crystal & space group & system & method & result \\
\hline
W5Sc & Cmmm, #65 & - & HSE06 & atomic volume 16.3 Å^3/atom \\
Cd2AgCuBa2S5 & Cm, #8 & biaxially strained by +2.25% in the (001) plane, cell otherwise fixed & TASK & calculated minimum vertical band gap 1.772 eV \\